First-principles data

Q: What does r²SCAN+rVV10 give for a (20-1)-oriented RhY3C4 surface (C2/m)?
A: The surface energy is 1.29 J/m^2.

Task: estimate the GGA-PBEsol result for the (10-14) surface of BaCu2Ga (R-3m).
Answer: surface energy 0.84 J/m^2

Q: What does r²SCAN give for a (01-1)-oriented TcSn15Zr8O47F surface (P1)?
A: The surface energy is 1.19 J/m^2.

Q: What does r²SCAN+rVV10 give for a (111)-oriented Bi4Ag5Se4S5 surface (I4/mmm)?
A: The surface energy is 0.52 J/m^2.

Task: estimate the r²SCAN result for a (100)-oriented IrBaSi3 surface (I4mm).
Answer: surface energy 0.94 J/m^2

Task: estimate the r²SCAN+rVV10 result for a (100)-oriented Cu3Ac surface (Immm).
Answer: surface energy 1.18 J/m^2

Q: What does r²SCAN+rVV10 give for a (0001)-oriented Al2Ti3N2 surface (R-3m)?
A: The surface energy is 1.25 J/m^2.

Q: What does r²SCAN+rVV10 give for a (230)-oriented In2NaSbN4 surface (Pmn2_1)?
A: The surface energy is 1.40 J/m^2.